formula  system  method  remark  log10 of the uptake rate on Cu(111) over that on Ta2O5 (150 °C)  log10 of the uptake rate on Cu(111) over that on Ta2O5 (250 °C)  log10 of the uptake rate on Cu(111) over that on Ta2O5 (350 °C)
bare Cu(111) as against amorphous Ta2O5 with 4.7 × 10¹⁴ OH/cm²  initial uptake of tetrakis(ethylmethylamido)hafnium with no inhibitor, precursor at 10 Pa  transition-state theory on r2SCAN+rVV10 (no better than guessing on published processes)  this method missed its lab check on sticking probabilities; first steps on ideal surfaces, not a film's selectivity; one patch of a glass that a learned potential made; the slab has a lower form; this approach missed its lab check on selectivity; uptake on Cu(111) may be too high; uptake on Ta2O5 may be too high  0.0  0.0  0.0